{"compound": "SiH₃CH₃ on the CH₃O-modified TaSi₂(101̄2) slab (silicon termination, initial CH₃O surface density 7.9 per nm²)", "system": "1.53 nm² cell", "method": "rev-vdW-DF2", "remark": "the surface itself rearranges; the layer rearranges into a lower form than its reference; an adsorbed state may be short-lived; it may split as it lands; the layer has a lower arrangement that the search missed; the search may have missed a lower arrangement of the layer; may include a further rebuilding of the surface", "C-H bond length within the adsorbate [Å]": 1.10, "C-Si bond length within the adsorbate [Å]": 1.88, "longest Si-H bond length within the adsorbate [Å]": 1.50}
{"compound": "CH4 adsorbed on Si-terminated IrSi(011) (axes b < a < c) precovered with 8.9 CH3 per nm²", "system": "1.57 nm² cell", "method": "rev-vdW-DF2", "remark": "the layer rearranges into a lower form than its reference", "C-H bond length within the adsorbate [Å]": 1.10}
{"compound": "SiH₃CH₃ adsorbed on Si-terminated PtSi(011) (b < a < c) precovered with 6.3 Cl nm⁻²", "system": "1.58 nm² cell", "method": "rev-vdW-DF2", "remark": "the surface itself rearranges", "C-H bond length within the adsorbate [Å]": 1.10, "C-Si bond length within the adsorbate [Å]": 1.88, "longest Si-H bond length within the adsorbate [Å]": 1.50}
{"compound": "Ru(cyclo[C(CH2CH2)CHCHCHCH])(EtCp) adsorbed on Al/Ru-terminated RuAl(110)", "method": "rev-vdW-DF2", "remark": "an adsorbate's ring lies on the surface, and has nearly left its metal", "C-H bond length within the adsorbate [Å]": 1.24, "longest C-C bond length within the adsorbate [Å]": 1.54}